Computed values

Task: estimate the r²SCAN with semicore states result for an O atom (bonded to 4 In at 2.16 to 2.21 Å) in amorphous In-Zn oxide (In:Zn = 1:2) (defect-free, quenched sample 3) (remark: such values missed their lab check; a learned potential made the glass; the sign means little, as η is near 1).
Answer: oxygen-17 quadrupolar coupling C_Q 1.13 MHz

Task: estimate the rev-vdW-DF2 result for the band of the symmetric Ta-Cl stretch of Cl bonded to Ru and Ta (mixed with the Ru-Cl stretch of Cl bonded to Ru and Ta; one mode per cell) at the reacting site after the step TaCl5 → TaCl4* + Cl* on bare Ru(0001) (1.0 nm² cell) (remark: such values missed their lab check in r2SCAN+rVV10; the product may have lower forms).
Answer: harmonic vibrational frequency 295 cm⁻¹

Q: What does r²SCAN+rVV10 give for the reaction Si-C + H2 → Si-H + H-C of one molecule with one Si-C bond in hydrogenated amorphous silicon carbonitride (SiCN:H) with 21% H (modelled as Si46N32C26H28) (at one 1.91 Å bond picked as typical, with the attacked Si bonded to 2 N and 2 C, and the leaving C to 1 H and 3 Si at angles of 97°, 112° and 127° to the bond) (remark: the glass is a bond-switching model; other bonds change too; this glass's gap and easiest reactions may be those of defects)?
A: The zero-point energy (ZPE) contribution to the transition state energy, referenced to the isolated molecule and the empty glass is 0.14 eV.

Q: What does HSE06 on r²SCAN geometries give for an O atom (neighbours In at 2.12 Å (which has 5 O), In at 2.21 Å (4 O), In at 2.23 Å (6 O), In at 2.24 Å (6 O); 2.43 Å from the defect) at an O vacancy with one H 3.0 Å away (charge 0; as H on metal; the missing O was bonded to 2 In, 1 Ga and 1 Zn; the metals nearest to the vacant site are In at 2.0 Å, In at 2.1 Å, In at 2.5 Å, Zn at 2.6 Å and Ga at 3.2 Å) in amorphous indium gallium zinc oxide with an atomic ratio of In:Ga:Zn = 3:1:1 (remark: a learned potential made the glass; this form is never the stable one in HSE06)?
A: The s-orbital spin population in the atom's PAW sphere is 0.007 electrons and the np↑ − np↓ within the atomic PAW sphere is 0.067 electrons.

Q: What does DFT-PBEsol give for the band of the Si-O stretch of O bonded to Hf and Si (mixed with the Hf-O stretch of O bonded to Hf and Si; one mode per cell) at the reacting site after the step O-Hf(NEtMe)(OH)2* + H2O → O-Hf(OH)3* + HNEtMe (earlier: Hf(NEtMe)4 binds at O-H and loses NEtMe as HNEtMe, then H2O replaces the grafted group's NEtMe with OH, releasing HNEtMe (twice)) on (101) surface of α-cristobalite SiO2 with 4.9 Q³ silanols/nm² (1.6 nm² cell) (remark: such values missed their lab check in r2SCAN+rVV10; the product may have lower forms)?
A: The harmonic vibrational frequency is 1025 cm⁻¹.

Q: What does DFT-r2SCAN give for the 48 In atoms in amorphous In-Ga-O with In:Ga = 2:1 (defect-free, quenched sample 6) (remark: not checked against measurements; a learned potential made the glass)?
A: The standard deviation of per-atom In 1s binding-energy shifts in the initial-state approximation is 0.21 eV, the most negative deviation of the initial-state indium 1s binding energy from its mean is -0.54 eV and the maximum ΔEB(In 1s) (initial-state, relative to the atoms' mean) is 0.51 eV.

Task: estimate the r²SCAN+rVV10//rev-vdW-DF2 result for CH3CHOH adsorbed on Ir(111) precovered with 7.8 Cl per nm² (1.03 nm² cell) (remark: the same calculation in rev-vdW-DF2 missed its lab check on clean surfaces; the search may have missed a lower arrangement of the layer).
Answer: reaction energy to form it from the gases CH4, H2O and H2 2.00 eV and ΔE_ads relative to the clean surface (positive = weaker adsorption) 0.89 eV

Q: What does HSE06 on r²SCAN geometries give for an O atom (bonded to 1 Ga and 3 Zn; 3.46 Å from the defect) at interstitial H (charge -1; as H on metal; nearest metals Zn at 1.7 Å, Ga at 1.8 Å, Zn at 2.6 Å, Ga at 2.7 Å and Zn at 2.7 Å) in amorphous Ga-Zn-O with Ga:Zn = 1:1 (remark: such values missed their lab check; a learned potential made the glass; usually not the lowest form at this charge; the sign means little, as η is near 1)?
A: The oxygen-17 quadrupolar coupling C_Q is -2.97 MHz.

Task: estimate the DFT-r2SCAN result for substitutional Al on Mo sites at the (114)[1-10] symmetric tilt grain boundary of C11b-MoSi2 (substituting for Mo 0.5 Å from the boundary plane, one solute atom per 0.81 nm²) (remark: not checked against measurements).
Answer: solute segregation energy, referenced to a substitutional site in bulk MoSi2 (negative values favour segregation) -1.33 eV

Task: estimate the DFT-PBEsol result for migration of the Ge_Zr–Va_Zr pair in B1 zirconium mononitride (path: the lowest for long-range travel) (remark: a rival form or path lies close; not checked against measurements).
Answer: volume of migration, defined as +∂Em/∂p 7.1 Å3, minimum ∂Em/∂ε_biax over orientations, (001) plane, tensile strain positive -235 meV/%, biaxial strain sensitivity of the activation energy for migration, (001) plane, tension positive, signed maximum over orientations -173 meV/%, min. dE_m/dε over orientations (uniaxial stress ∥ [100], tensile ε > 0) -99 meV/% and maximum strain derivative of the migration barrier over orientations, uniaxial stress along [100] (tensile strain positive) -46 meV/%

Q: What does r²SCAN+rVV10 give for CF2 on GaN(0001) carrying Cl at a 3:4 ratio to the top Ga atoms (coverage 0.95 per nm², intact) (remark: the slab has an unscreened polarization field; a bond of the surface opens)?
A: The E_def(surface) is 1.33 eV, the E_def(adsorbate) is 0.09 eV, the interaction energy of the deformed adsorbate and surface is -2.39 eV, the nonlocal dispersion contribution to the adsorption energy is -0.25 eV, the ΔZPE_ads is 0.10 eV and the highest adsorbate harmonic frequency is 1217 cm⁻¹.

Task: estimate the optB88-vdW//rev-vdW-DF2 result for the elementary step CH4* → CH3* + H* on CH3-precovered Mo(321) (7.2 CH3/nm²) (1.11 nm² cell) (remark: the same calculation in rev-vdW-DF2 missed its lab check on clean surfaces' barriers; the search may have missed a lower arrangement of the layer).
Answer: forward barrier Ea,fwd, referenced to the adsorbed reactant 1.16 eV, activation barrier for the back reaction starting from separately adsorbed products 1.42 eV, TS energy vs. gas-phase reactant 0.89 eV and transition-state energy relative to that on the clean surface, both referenced to the gas phase 0.52 eV